Simulation summary

PBEsol run on Pd4AgO8 [No. 12], (110) surface, film thickness 10.4 Å finished: surface energy γ = 1.0 J/m²
r2SCAN+D3(BJ) run on Mg6Sn5Bi [No. 71], (001) surface, film thickness 7.2 Å finished: surface energy γ = 0.7 J/m²
PET-OMat-S (machine-learned potential) run on Cu8Al3 [No. 12], (100) surface, film thickness 8.0 Å finished: surface energy γ = 1.7 J/m²
r2SCAN+rVV10 run on Mn2FePdNi2 [No. 99], (110) surface, film thickness 7.7 Å (remark: doubtful: it includes the strain energy of another functional's geometry) finished: surface energy γ = 2.2 J/m²